Simulation summary

## Mo in Im-3m, randomly distributed substitutional Ti on Mo sites, defect-to-lattice-site ratio 6.0:100
DFT-PBEsol results
density: 10.2 g/cm³
volume change from the perfect crystal with as many sites (uncertain by 0.5 points or more): -0.1 %

## Al(N(CH3)2)(hfac) adsorbed on Al/Cu-terminated η2-CuAl(001) (axes b < c < a), hfac: hexafluoroacetylacetonate
optB88-vdW//rev-vdW-DF2 results
remark: the same calculation in rev-vdW-DF2 missed its lab check
formation energy (against Al(s), CH4(g), NH3(g), H2O(g), HF(g) and H2(g)): 5.78 eV

## sapphire (Al2O3), defect pair of Y incorporated on the Al sublattice and Zr incorporated on the Al sublattice (YAl–ZrAl), charge 0, spin 1/2, about C3 symmetry, nucleus: Zr with 6 O at 2.05 to 2.16 Å, part of the defect and with the most spin
DD-PBE0 on HSE06 geometries results
remark: hardly checked against measurements for such a metal; much of the isotropic part may be the PAW potential's error; the isotropic part is numerically unsure by about 3 MHz; the orbital term is left out, and may be large; the isotropic part lacks core polarization
isotropic ⁹¹Zr hyperfine coupling a: 87.9 MHz

## α-cristobalite SiO2(101) with 4.9 single silanols per nm², band of the bend of OH bonded to Si (mixed with the bend of CH bonded to two C and Hf; Si-O stretch of OH bonded to Si; the lower in wavenumber of 2 such; one mode per cell) at the reacting site before the step O-Hf(C5H5)2Cl* + H2O → O-Hf(C5H5)2(OH)* + HCl (earlier: HfCp2Cl2 binds at O-H and loses Cl as HCl), 1.6 nm² cell
rev-vdW-DF2 results
remark: such values missed their lab check in r2SCAN+rVV10
harmonic wavenumber: 864 cm-1

## amorphous In-Ga-Zn-O (In:Ga:Zn = 5:1:3), O atom (of a hydroxyl; neighbours In at 2.11 Å (which has 6 O), Zn at 2.13 Å (5 O); H at 1.008 Å; 1.01 Å from the defect) at interstitial H (charge +1; as a hydroxyl; nearest metals In at 2.5 Å, In at 2.6 Å, Zn at 2.6 Å, In at 2.7 Å and Zn at 2.7 Å), 1 eV broadening, energies calibrated against the measured ZnO peak
LAK with a full core hole on r2SCAN geometries results
remark: such values missed their lab check; a learned potential made the glass
onset of the O K-edge absorption (where the cross-section reaches 0.25 Mb): 533.04 eV
centroid of the O K-edge absorption (over 528 to 548 eV): 539.40 eV
peak energy of the O K-edge absorption (1st of 4 peaks): 534.6 eV
peak energy of the O K-edge absorption (2nd of 4 peaks): 536.1 eV
peak energy of the O K-edge absorption (3rd of 4 peaks): 538.6 eV
peak energy of the O K-edge absorption (4th of 4 peaks): 540.3 eV

## tantalum carbide (TaC) in Fm-3m, Ar interstitial (Ar_i), Ar kicks one C atom off its site and occupies it, Ar pressure of 1 bar, assuming no compound formation
PBEsol on rescaled r2SCAN geometries results
remark: not checked against measurements; the small cell strains the interstitial, raising its energy
log10 of the solubility in Ar atoms per host atom (100 °C): -194.6
log10 of the solubility in Ar atoms per host atom (400 °C): -110.5
log10 of the solubility in Ar atoms per host atom (800 °C): -71.5

## clean Si0.5Ge0.5(100) with the p(2×2) buckled-dimer reconstruction, one impact of a neutral 50 eV Ar atom, incident at 55° from the normal, on a line that passes 1.65 Å from Ge at the top and 1.99 Å from Ge 1.5 Å below the top, slab at 0 K
PBEsol on r2SCAN geometries results
remark: not checked against measurements; not converged with the k-mesh; one trajectory, not a mean
lasting energy change (of the relaxed slab and whatever left it, at rest, over the untouched slab and the free projectile): 2.45 eV

## gas-phase dissociative electron attachment e⁻ + ScCl2(NMe2) → ScCl(NMe2) + Cl⁻
r2SCAN-D4//ωB97X-D3(BJ) results
remark: not checked against measurements
thermochemical threshold energy at 0 K: 1.85 eV

## Si on C's site near the interface of nitrided SiO2 on the polar faces of 4H-SiC, 0.7 Å into the 4H-SiC from interface 1, the Si face, (0001), of 4H-SiC against nitrided SiO2, at a site bonded to 4 Si
DFT-r2SCAN results
remark: one site in one model; includes a wider rearrangement of the stack; its rebonding leaves an atom further out short of a bond; the same calculation in HSE06 missed its lab check
effective correlation energy U (charge +2): 0.69 eV

## gaseous TeOF2, name: difluorooxotellurium
binary-encounter-Bethe (BEB) theory on G0W0 levels//ωB97X-D3(BJ) results
remark: not checked against measurements
total electron-impact ionization cross section at 100 eV: 7.79 Å²
total electron-impact ionization cross section at 200 eV: 6.77 Å²
total electron-impact ionization cross section at 500 eV: 4.29 Å²
total electron-impact ionization cross section at 1000 eV: 2.68 Å²

## O vacancy close to the GaN(0001)/Al2SiO5 interface, at 3.3 Å from interface 1 into amorphous Al2SiO5 (GaN (0001), Ga face, against Al2SiO5), site bonded to 2 Al plus 1 Si
HISS results
remark: one site in one model; a metastable level in HSE06; the same calculation in HSE06 missed its lab check
transition level above valence band of GaN (+1/0): 2.15 eV

## Si2CN4 in Aea2, Cu incorporated on the Si sublattice (CuSi)
DD-RSH-CAM results
remark: this method missed its lab check on levels
zero phonon line (electron capture at charge -1): 4.75 eV
relaxation energy (electron capture at charge -1): 1.14 eV
mean phonon energy (electron capture at charge -1): 102 meV
classical barrier to nonradiative capture (electron capture at charge -1): 2.85 eV
emission peak if radiative (electron capture at charge -1): 3.61 eV
emission width at 300 K (electron capture at charge -1): 0.82 eV

## interstitial O in amorphous Ga2O3, mean over sites
HSE06 + transition-state theory with r2SCAN prefactors results
remark: a learned potential made the glass; not checked against measurements; a lower hop is often missed
log10 of the lowest-barrier hop's rate per second (charge -2, the spare oxide ion moves on, at 100 °C): 0.1
log10 of the lowest-barrier hop's rate per second (charge -2, the spare oxide ion moves on, at 250 °C): 3.8
log10 of the lowest-barrier hop's rate per second (charge -2, the spare oxide ion moves on, at 400 °C): 5.9

## I-substituted ZnTe (F-43m, 3.12% I occupancy on the Te site, 5.6×10²⁰ cm⁻³), neutral dopant repeated periodically, cell clamped at the dopant-free r2SCAN+rVV10 lattice, SO coupling ignored
DFT-r2SCAN results
remark: not checked against measurements
energy of the conduction valley at L relative to the band edge (undoped host): 0.355 eV
change on doping in the energy of the conduction valley at L relative to the band edge: 0.014 eV

## C in Fd-3m, O on C's site next to a vacancy of C, charge +1, spin 1/2, about Cs symmetry, nucleus: C with 4 C at 1.53 to 1.55 Å, 2.42 Å from the atom with the most spin, mean of 2 alike, the higher in isotropic coupling's size of 2 such
DFT-HSE06 results
remark: may be spin-contaminated
principal ¹³C hyperfine value (smallest in size): 25.7 MHz
principal ¹³C hyperfine value (middle in size): 26.0 MHz
principal ¹³C hyperfine value (largest in size): 40.1 MHz
core-polarization part of the isotropic ¹³C hyperfine coupling: -4.59 MHz

## a single Zr adatom on Rh(110)
DFT-PBEsol results
remark: the adatom is metastable, as it's lower once it enters or rearranges the surface
distance to the nearest Rh atom (at its lowest site): 2.52 Å
height above the clean surface's outermost atom (at its lowest site): 1.29 Å
Bader charge (at its lowest site): 1.33 e
magnitude of its Hirshfeld spin moment (at its lowest site): 0.00 μB

## an extra Ni atom in amorphous Ta3N5, charge +3, Fermi level at mid-gap, mean over cells' lowest sites
DFT-r2SCAN results
remark: not checked against measurements; a learned potential made the glass
solution energy (against bulk Ni): -0.31 eV
solution energy (against a free Ni atom): -4.90 eV

## an adatom of C on free-standing monolayer 2H-MoS2
rev-vdW-DF2 results
remark: at one charge the adatom has sunk in, nearly as a split interstitial; the same atoms are lower as another defect; such values missed their lab check
transition level above valence band (+1/0): 0.68 eV
transition level below conduction band (+1/0): 1.05 eV
transition level relative to the vacuum level (+1/0): -5.48 eV

## diffusion of the substitutional Cl–Al-vacancy pair along the Σ3 (111)[1-10] STGB of CsCl-type RhAl
DFT-r2SCAN results
remark: not checked against measurements
migration barrier (along [1-10]): 1.84 eV
migration barrier (along [11-2]): 1.84 eV
migration barrier in the easiest direction minus the bulk's: -0.45 eV
migration barrier in the easiest direction minus the bulk's, plus the segregation energy: -2.31 eV

## wurtzite AlN with Ca on 16.7% of the cation sites and Zr on 16.7% of the cation sites, (0001) film at +2% biaxial strain, one quasi-random Al32Ca8Zr8N48 cell, lowest unconstrained path found for polarization reversal in 48 formula units
HSE06 on r2SCAN+rVV10 geometries results
remark: not checked against measurements
switching barrier: 37.3 meV per formula unit

## SiC in P63mc, hexagonal wurtzite, tensile loading parallel to [2-1-10], cell otherwise free to deform
DFT-r2SCAN results
true tensile stress (at 30% tensile strain): 62.2 GPa
true tensile stress (at 32.5% tensile strain): 61.7 GPa
true tensile stress (at 35% tensile strain): 60.7 GPa

## amorphous In-Zn oxide (In:Zn = 1:5), Zn atom (bonded to 4 O; 2.68 Å from the defect) at interstitial H (charge +1; as a hydroxyl; nearest metals Zn at 2.2 Å, Zn at 2.4 Å, Zn at 2.6 Å, Zn at 2.7 Å and In at 2.8 Å)
HSE06 on r2SCAN geometries results
remark: such values missed their lab check; a learned potential made the glass; the sign means little, as η is near 1
quadrupole coupling C_Q of ⁶⁷Zn: 13.4 MHz

## amorphous In-Ga-Zn-O (In:Ga:Zn = 1:4:1), Ga atom (neighbours O at 1.83, 1.84 and 1.89 Å; H at 1.56 Å; nearest metal Ga at 3.12 Å; 1.5 Å from the defect) at an O vacancy holding two H (charge +2; as one H on metal and a hydroxyl; the missing O was bonded to 3 Ga; nearest metals Ga at 1.5 Å, Zn at 2.9 Å, Ga at 3.0 Å, Ga at 3.0 Å and Ga at 3.0 Å)
HSE06 on r2SCAN geometries results
remark: such values missed their lab check; a learned potential made the glass; includes a lasting rearrangement of the glass
quadrupole coupling C_Q of ⁷¹Ga: -20.0 MHz
field-gradient asymmetry η: 0.45

## monoclinic ZrO2, defect pair of Ge incorporated on the Zr sublattice and Nb incorporated on the Zr sublattice (GeZr–NbZr), charge +1, atom: Ge with 6 O at 1.86 to 2.15 Å, part of the defect
PBEsol ΔSCF on r2SCAN geometries results
remark: such values missed their lab check
core-level Ge 2p binding-energy shift (relative to Ge on Zr's site at charge 0): 0.14 eV